DFT results

With rev-vdW-DF2//r²SCAN+rVV10, we obtain for Mo(C6H6)2 on CH3-passivated amorphous SiO2 with 4.1 Si-bound CH3 groups per square nanometre (coverage 0.69 × 10¹⁴ cm⁻², molecular state) (remark: not checked against measurements; one small patch, and a learned potential made the glass) an adsorption energy (negative if bound) of -0.50 eV. Calculations on Ta(NtBu)(NMe2)3 adsorbed on hydroxylated α-Al2O3(0001), with 15.3 bridging OH per nm² (coverage 0.73 × 10¹⁴ cm⁻², molecular state) with HSE06-D3//r²SCAN+rVV10 (remark: not checked against measurements) yield an adsorption energy (negative if bound) of -1.24 eV. With RPBE-D3//r²SCAN+rVV10, we obtain for RuCp2 adsorbed on hydroxylated anatase TiO2(001), with 4.7 terminal OH per nm² (coverage 0.78 × 10¹⁴ cm⁻², molecular state) (remark: not checked against measurements; the real surface's reconstruction is left out) an adsorption energy (negative if bound) of -0.83 eV. With RPBE//rev-vdW-DF2, we obtain for Ru(dmbd)(CO)3 adsorbed on Ru(0001) (dmbd: 2,3-dimethylbutadiene) (remark: the same calculation in rev-vdW-DF2 missed its lab check; a ligand is bound by another atom than usual; some starts fell apart, so it may be short-lived) an adsorption energy E_ads (negative = bound) of -0.92 eV and a formation energy taking Ru(s), CH4(g), H2O(g) and H2(g) as the reference states of 11.27 eV. Calculations on MoO2Cl2 adsorbed on Mo(110) with an O precoverage of 6.2 nm⁻² (1.12 nm² of surface per periodic cell) with rev-vdW-DF2 (remark: this method missed its lab check on clean surfaces; the layer rearranges into a higher form than its reference, and a lower one may exist; an adsorbed state may be short-lived; it may split as it lands) yield an adsorption energy E_ads (negative = bound) of -3.88 eV and a ΔE_ads relative to the clean surface (positive = weaker adsorption) of 1.11 eV. Calculations on CHF3 on an otherwise clean Cu(111) surface (coverage 1.14 × 10¹⁴ cm⁻², molecular state) with rev-vdW-DF2 (remark: the same calculation in r2SCAN+rVV10 missed its lab check) yield an adsorption energy (negative if bound) of -0.15 eV. With rev-vdW-DF2//r²SCAN+rVV10, we obtain for Ta(NMe2)5 adsorbed on Si(100)-(2×1), with one OH and one H on each dimer, and every OH on the same side of the row (coverage 0.85 × 10¹⁴ cm⁻², molecular state) (remark: not checked against measurements) an adsorption energy (negative if bound) of -0.77 eV. Calculations on atomic F adsorbed on Ge(100)-(2×1), with one OH and one H on each dimer, and every OH on the same side of the row (coverage 0.78 per nm²) with r²SCAN+rVV10 (remark: not checked against measurements; a bond of the surface opens) yield an adsorption energy (negative if bound) of -3.40 eV and an adsorption energy using one-half the total energy of free F2 as the zero of -2.54 eV.